Computed values

With rev-vdW-DF2, we obtain for the reaction Ru(cymene)(tmm)* → Ru(CH2C(CH)CH2)(cymene)* + H* on Ru(0001) precovered with 7.5 O per nm² (1.59 nm² cell, cymene: p-cymene, tmm: trimethylenemethane) a C-H distance in the transition state (breaking bond) of 1.66 Å, a magnitude of the transition state's imaginary frequency (rigid slab) of 760 cm-1, a net Bader charge on the adsorbate in the transition state of 0.29 e and a zero-point correction to the forward barrier of -0.14 eV. With rev-vdW-DF2, we obtain for the reaction Mo((CH3)3CN)2(N(CH3)2)2* → Mo(CH3C(CH2)(CH3)N)((CH3)3CN)(N(CH3)2)2* + H* on Mo(321) precovered with 7.8 H per nm² (slab cell with a surface area of 1.67 nm²) a C-H distance in the transition state (breaking bond) of 1.53 Å, a magnitude of the transition state's imaginary frequency (rigid slab) of 1048 cm-1, a net Bader charge on the adsorbate in the transition state of -1.67 e and a zero-point correction to the forward barrier of -0.14 eV. Calculations on *Ir(CH2CHCH2)3 → *Ir(CH2CHCH2)2(CH2CCH2) + *H on Ir(111) predosed with oxygen to 5.0 atoms nm⁻² (slab cell with a surface area of 1.61 nm²) with rev-vdW-DF2 yield a C-H distance in the transition state (breaking bond) of 1.70 Å, a magnitude of the transition state's imaginary frequency (rigid slab) of 258 cm-1, a net Bader charge on the adsorbate in the transition state of 0.27 e and a zero-point correction to the forward barrier of -0.13 eV. With rev-vdW-DF2, we obtain for the reaction Ru(C6H6)(chd)* → Ru(cyclo[CH2CHCHCHCHCH])(C6H6)* + H* on Al-terminated RuAl(100) precovered with 1.9 CH3CH(CH2)CH3 per nm² (1.61 nm² cell, chd: 1,3-cyclohexadiene) a C-H distance in the transition state (breaking bond) of 1.59 Å, a magnitude of the transition state's imaginary frequency (rigid slab) of 1300 cm-1, a net Bader charge on the adsorbate in the transition state of -0.69 e and a zero-point correction to the forward barrier of -0.12 eV.